First-principles data

## rhombohedral Na2MnTeO6 (R3, rhombohedral)
a learned potential, quasi-harmonic to first order, on a structure that the potential relaxed and DFT didn't results
average linear thermal expansion coefficient at 300 K (machine-learning potential): 11.7 ppm/K
average Grüneisen parameter at 300 K from a machine-learning potential: 1.10
thermal pressure coefficient at 300 K from a machine-learning potential: 2.83 MPa/K
a-axis CTE at 300 K (MLIP): 6.9 ppm/K
MLIP-predicted axial thermal expansion coefficient α_b at 300 K: 6.9 ppm/K
thermal expansion coefficient along the c axis at 300 K from a machine-learned potential: 21.4 ppm/K

## hexagonal ScBeC (P63/mmc, hexagonal)
r2SCAN meta-GGA results
net magnetization: 0.00 μB/atom

## tetragonal YSnAs2 (P4/mmm, tetragonal)
r²SCAN+rVV10 results
mass density: 6.08 g/cm3
cohesive energy per atom: 4.35 eV atom⁻¹
DOS(E_F): 0.235 per eV per atom

## tetragonal Pt5AgP (P4/mmm, tetragonal)
r²SCAN+rVV10 results
mass density: 17.21 g/cm3
energy relative to competing phases: 27 meV/atom
cohesive energy per atom: 5.50 eV atom⁻¹
DOS(E_F): 0.73 per eV per atom

## rhombohedral AgScS2 (R3m, rhombohedral)
r²SCAN, of the electrons alone, at long wavelengths results
birefringence: 0.088
RI: 2.744

## orthorhombic AlZrF7 (Cmme, orthorhombic)
HSE06 hybrid DFT results
calculated direct gap E_g^dir: 7.95 eV

## trigonal Zr4PSBr4 (P-3m1, trigonal)
vdW-DF3-opt2 results
mass density: 5.40 g/cm3
DOS(E_F): 0.282 per eV per atom

## K5BiWO4 (P21)
r2SCAN meta-GGA results
mass density: 3.70 g/cm3
energy relative to competing phases: 10 meV/atom
cohesive energy per atom: 4.04 eV atom⁻¹

## Tl4UO5 (I4/m)
r2SCAN meta-GGA results
energy relative to competing phases: -9 meV/atom

## orthorhombic Cd2PI (Pmc21, orthorhombic)
r2SCAN meta-GGA results
net magnetization: 0.00 μB/atom

## orthorhombic KCuTiTe3 (C2221, orthorhombic)
r2SCAN meta-GGA results
calculated direct gap E_g^dir: 1.14 eV

## orthorhombic ScPtZn (Pnma, orthorhombic)
r²SCAN+rVV10 results
ΔH_f: -0.97 eV atom⁻¹